Cu solute in WSi2 (tungsten disilicide) in #139 (rich limits set by the pure elements or spontaneous vacancies, ignoring other compounds) was studied in r²SCAN (remark: this method missed its lab check; may not be converged with the cell's size; this route is in doubt), where its activation energy for W-vacancy-mediated diffusion at equilibrium under W-rich conditions, referenced to the most stable site equals 12.45 eV, its equilibrium activation energy for diffusion by the Si vacancy mechanism, relative to its most stable site (W-rich limit) equals 2.77 eV, its equilibrium activation energy for diffusion by the W vacancy mechanism, relative to its most stable site (Si-rich limit) equals 10.12 eV and its activation energy for Si-vacancy-mediated diffusion at equilibrium under Si-rich conditions, referenced to the most stable site equals 3.24 eV. Ag solute in WC (tungsten carbide) in #187 (rich limits set by the pure elements or spontaneous vacancies, ignoring other compounds) was studied in optB86b-vdW on r²SCAN geometries (remark: the same calculation in r2SCAN missed its lab check), where its activation energy for W-vacancy-mediated diffusion at equilibrium under W-rich conditions, referenced to the most stable site equals 9.40 eV and its equilibrium activation energy for diffusion by the W vacancy mechanism, relative to its most stable site (C-rich limit) equals 8.91 eV.